[r2SCAN meta-GGA] Sc4Zr3O12 [R3]: enthalpy of formation = -3.8 eV atom⁻¹
[r2SCAN meta-GGA] LuAlSi [Cmcm]: enthalpy of formation = -0.6 eV atom⁻¹
[r2SCAN meta-GGA] NaAu2Si2 [I4/mmm]: enthalpy of formation = -0.2 eV atom⁻¹
[r2SCAN meta-GGA] Sc4PtBi2 [I4/mcm]: enthalpy of formation = -0.9 eV atom⁻¹
[r2SCAN+U] NaTiF3 [Fddd]: enthalpy of formation = -3.1 eV atom⁻¹
[GGA-PBE] La2MgPd2 [P4/mbm]: enthalpy of formation = -0.7 eV atom⁻¹
[r2SCAN+U] CoVO(PO4) [C2/c]: enthalpy of formation = -2.3 eV atom⁻¹
[r2SCAN meta-GGA] SrLaNiO4 [I4mm]: enthalpy of formation = -2.7 eV atom⁻¹
[r2SCAN meta-GGA] RbNaIrO4 [P2/c]: enthalpy of formation = -1.3 eV atom⁻¹
[r2SCAN meta-GGA] YNi2Tl [Pmma]: enthalpy of formation = -0.3 eV atom⁻¹
[r2SCAN meta-GGA] CuTaF6 [I4/m]: enthalpy of formation = -2.9 eV atom⁻¹
[r2SCAN meta-GGA] YbMgAg [Pnma]: enthalpy of formation = -0.3 eV atom⁻¹
[GGA-PBE] MnIr3C [R3m]: enthalpy of formation = 0.3 eV atom⁻¹
[r2SCAN+U] LiAg3Mn2O6 [C2/m]: enthalpy of formation = -1.4 eV atom⁻¹
[GGA-PBE] Ni2S5 [P2_1]: enthalpy of formation = -0.2 eV atom⁻¹
[r2SCAN+U] Ca2NiIrO6 [P2_1/c]: enthalpy of formation = -2.0 eV atom⁻¹